RuAl (Pm-3m), randomly placed Ru atoms on Al sites, 11.8 per 100 lattice sites, or 24% of the Al sites, begun with parallel moments, atoms at rest, averaged over directions
functional: r²SCAN + Kubo-Greenwood on PBEsol geometries
remark: this functional tends to overestimate metals' moments
residual resistivity of one spin channel alone (spin parallel to the starting moments): 300 μΩ cm
residual resistivity of one spin channel alone (spin antiparallel to the starting moments): 260 μΩ cm

Co2Si (Pnma), site-exchange disorder, LRO parameter S = 0.91 (S = 1 ordered, S = 0 random), ferromagnetic starting moments, static lattice, direction-averaged
functional: PBEsol + Kubo-Greenwood
remark: not checked against measurements; may be somewhat high, as the method gives the perfect crystal a resistivity too; unreliable and perhaps mostly an artifact, as the method gives even the perfect crystal a sizable resistivity; the host has few or slow carriers, so it may be off severalfold; any ferromagnetism of this host is weak, and may not be real
residual resistivity of one spin channel alone (spin parallel to the starting moments): 190 μΩ cm
residual resistivity of one spin channel alone (spin antiparallel to the starting moments): 410 μΩ cm

VSi2 (P6222), site-exchange disorder, LRO parameter S = 0.50 (S = 1 ordered, S = 0 random), ferromagnetic starting moments, static lattice, direction-averaged
functional: r²SCAN + Kubo-Greenwood on PBEsol geometries
remark: not checked against measurements; the host has few or slow carriers, so it may be off severalfold; the lattice partly rebuilt itself on relaxing; a cell changed shape, which a film might not allow; this functional tends to overestimate metals' moments
residual resistivity of one spin channel alone (spin parallel to the starting moments): 420 μΩ cm
residual resistivity of one spin channel alone (spin antiparallel to the starting moments): 410 μΩ cm

V3Si with an amorphous structure, melt-quenched, ferromagnetic initial moments, static lattice
functional: r²SCAN + Kubo-Greenwood on PBEsol geometries
remark: the same calculation in PBEsol missed its lab check on glasses; this functional tends to overestimate metals' moments; a learned potential made the glass
residual resistivity of one spin channel alone (spin parallel to the starting moments): 340 μΩ cm
residual resistivity of one spin channel alone (spin antiparallel to the starting moments): 330 μΩ cm